Simulation summary

PBEsol run on Ag2Au7In2 (space group C2/m), uniaxially strained by -0.5% along [001] finished: computed E_gap = 0.00 eV
HSE06 run on ZrPd5Ga (space group P4/mmm), +1% uniaxial strain along [001] finished: computed E_gap = 0.00 eV
HSE06+D3(BJ) run on S2Se2TaTe2W2 (space group P3m1) finished: computed E_gap = 0.00 eV
r2SCANh run on MgTe2Ti (space group P6_3/mmc) finished: computed E_gap = 0.44 eV
r²SCAN run on GeLaOZn2 (space group Cmcm), lattice parameters set to LaZn2GeC values finished: computed E_gap = 0.00 eV
HSE06 run on BaF6NaV (space group P312), biaxially strained by +1% in the (0001) plane finished: computed E_gap = 3.73 eV
HISS run on CoMgRuZr (space group F-43m), lattice parameters set to ZrRuCoAl values finished: computed E_gap = 0.00 eV
HISS run on As2Ga3P (space group C2/m), C2/m ordered phase, 56% dissimilar pairs finished: computed E_gap = 0.00 eV
HSE06@PBE run on Cd2HgZnS4 (space group Pm), -3% biaxial strain in the (001) plane finished: computed E_gap = 1.71 eV
HSE12 run on rock-salt mercury selenide, I4/mmm symmetry prior to optimization finished: computed E_gap = 0.00 eV; vs expt.: HgSe (F-43m): band gap 0.0 eV (zero-gap material)
HSE06+D3(BJ) run on W2VSnS8 (space group Imm2), -1.5% biaxial strain in the (010) plane finished: computed E_gap = 0.00 eV
HSE06 run on C6H18F2N2Pd (space group C2/m) finished: computed E_gap = 4.34 eV
HSE06 run on AsGaS4 (space group I-4) finished: computed E_gap = 3.05 eV
HSE06+D3(BJ) run on C5H5BO4 (space group P21/c), +2.4% biaxial strain in the (001) plane finished: computed E_gap = 3.76 eV
HSE06 run on Li2CeN2 (space group P-3m1) finished: computed E_gap = 2.72 eV
HSE06 run on BiCrO3 (space group Pm-3m), lattice parameters set to TiBiO3 values (remark: doubtful) finished: computed E_gap = 1.25 eV; vs expt.: unstrained BiCrO3 (C2/c): band gap 2.7 eV (approximate value)
AM05 run on Al2Cu4Y (space group I4/mmm), biaxially strained by -3.6% in the (001) plane finished: computed E_gap = 0.00 eV
N12 run on BiO3Ru (space group Pm-3m) finished: computed E_gap = 0.00 eV
PBEsol run on ErO8Rb3V2 (space group P-3m1), biaxially strained by +2.4% in the (11-20) plane (remark: not the ground state) finished: computed E_gap = 0.62 eV
HSE06 run on TiZnCd2In3 (space group C2/m) finished: computed E_gap = 0.00 eV
HSE12s run on Pu2O2S (plutonium(III) oxysulfide) (space group P-3m1) finished: computed E_gap = 1.42 eV
PBEsol+DMFT run on Co2TiZr (space group P4_2/mmc) finished: computed E_gap = 0.00 eV
BEEF-vdW run on PbWO4 (lead tungstate) (space group I4_1/a), lattice parameters set to CaWO4 values finished: computed E_gap = 2.78 eV; vs expt.: unstrained PbWO4 (scheelite, I41/a): band gap 3.9 eV
rSCAN run on CdHg3Mg4S2Se6 (space group Cm), uniaxially strained by -2% along [010] finished: computed E_gap = 0.63 eV
HSE06 run on CGe6PbSi6 (space group Cm), biaxially strained by +0.5% in the (001) plane finished: computed E_gap = 0.00 eV
r2SCAN+D3(BJ)-ATM run on 27H-silicon carbide, biaxially strained by -0.5% in the (0001) plane finished: computed E_gap = 2.31 eV; vs expt.: unstrained SiC (phase not stated): band gap 3.0 eV (indirect)
HSE06 run on LaNNi2Si (space group Cmcm) finished: computed E_gap = 0.00 eV
HSE06 run on Hg6PbTe7 (space group R3m) finished: computed E_gap = 0.34 eV
MGGAC run on ZrTi2SnS8 (space group P2) finished: computed E_gap = 0.67 eV
HSE06 run on Ag2CdSe2SnTe2 (space group C2) finished: computed E_gap = 0.69 eV
TPSS run on wolframite-type indium tantalate finished: computed E_gap = 3.80 eV
PBEsol run on TaW3 (space group Immm), biaxially strained by -1.5% in the (100) plane finished: computed E_gap = 0.00 eV